B2 Zr1 [P6/mmm], migration of the Zn interstitial
functional: PBEsol on r2SCAN geometries
remark: not checked against measurements; may not be converged with the cell's size
solution energy at the highest saddle point, relative to bulk Zn: 10.86 eV